With r2SCAN meta-GGA, we obtain for the Nb3Ni3Ga2(010) surface (space group No. 63) (non-spin-polarized) an electron work function of 4.67 eV.
Calculations on the SrBi2(011) surface (space group No. 11) with r2SCAN meta-GGA yield an electron work function of 4.02 eV.
Calculations on the (30-1) surface of GaHf6N3 (space group P21/m) with r2SCAN meta-GGA yield an electron work function of 4.04 eV.
With r2SCAN meta-GGA, we obtain for the (10-10) surface of ZnTi4N3 (space group P63/mmc) an electron work function of 3.16 eV.
Calculations on the Zr3Si(130) surface (space group No. 86) with DFT (PBEsol) yield an electron work function of 3.67 eV.
Calculations on the CaMo6S8(10-11) surface (space group No. 148) with r2SCAN meta-GGA yield an electron work function of 4.62 eV.
Calculations on the Fe5Ga2Si(100) surface (space group No. 12) with r2SCAN meta-GGA yield an electron work function of 4.13 eV.
Calculations on the HfNb2B4(001) surface (space group No. 71) with r2SCAN meta-GGA yield an electron work function of 3.90 eV.